Crystal	Space group	Case	Method	Remark	Result	experiment
Sr2ZnCuO4	Amm2	-	DFT-r2SCAN	-	mean distance from Cu to its 4 nearest neighbours 1.969 Å	-
La<sub>2</sub>Ge<sub>2</sub>Se	R-3m	at 8 GPa	DFT-HSE06	without LO-TO splitting	highest zone-center phonon frequency 223 cm-1	-
wurtzite cadmium selenide	-	-	PET-OMat-S (machine-learned potential)	-	mean lattice thermal conductivity at 300 K 8.505 W/(m K); lattice thermal conductivity across the c axis at 300 K 8.103 W/(m K); lattice thermal conductivity along the c axis at 300 K 9.308 W/(m K); mean lattice thermal conductivity at 300 K with a single isotope of each element 8.686 W/(m K)	thermal conductivity 6.2 W/(m K) (wurtzite, single crystal), thermal conductivity 6.2 W/(m K) (hexagonal, point group 6mm, single crystal, in the basal plane, 293 K), thermal conductivity 6.9 W/(m K) (hexagonal, point group 6mm, single crystal, along c, 293 K)
Zr4AlSn	I422	-	PET-OMat-S (machine-learned potential)	-	lowest optical phonon at the zone centre (negative if imaginary) 70.56 cm⁻¹	-
SnGeSi<sub>4</sub>	Cm	-	DFT-HSE06	-	calculated band gap 0.84 eV	-
RuAgCu<sub>2</sub>	Pmm2	-	DFT-HSE06	without LO-TO splitting	highest zone-center phonon frequency 216 cm-1	-
NbMoN<sub>2</sub>	Pnnm	-	PET-MAD-S 1.6 (machine-learned potential)	-	shear modulus (Hill average) 190.4 GPa; Young's modulus (Hill average) 470.1 GPa; Poisson's ratio (Hill average) 0.235; longitudinal speed of sound in a polycrystal 7.972 km/s; transverse speed of sound in a polycrystal 4.694 km/s; elastic Debye temperature 709.1 K	-
InGa2SbN4	R3m	-	MGGAC	-	density of states within about 0.2 eV of the Fermi level 0.298 states/eV per atom	-
Nb3CoAl3Si2	P-62m	-	DFT-PBEsol	without LO-TO splitting	highest zone-center phonon frequency 427 cm-1	-
Al<sub>4</sub>P<sub>3</sub>N	P-43m	-	WC	-	volume 17.4 Å³/atom	-
Hg<sub>3</sub>Sb<sub>2</sub>Br<sub>2</sub>	P-1	-	MS0	doubtful: it includes the strain energy of another functional's geometry	formation energy -0.28 eV/atom	-
Y<sub>2</sub>InBiO<sub>7</sub>	Ama2	-	DFT-PBEsol	-	formation energy -2.32 eV/atom	-
K<sub>3</sub>HF<sub>2</sub>	Immm	-	DFT-r2SCAN	-	calculated band gap 4.64 eV	-
Hg<sub>4</sub>Cd<sub>3</sub>Se<sub>2</sub>Te<sub>5</sub>	R3m	-	DFT-r2SCAN	-	formation energy -0.38 eV/atom	-
ordered PbSe<sub>0.8</sub>Te<sub>0.2</sub>	C2/m	-	DFT-PBEsol	-	formation energy -0.50 eV/atom	-
Rb<sub>2</sub>PdF<sub>2</sub>I<sub>2</sub>	Pmm2	-	DFT-r2SCAN	-	calculated smallest direct gap 1.053 eV	-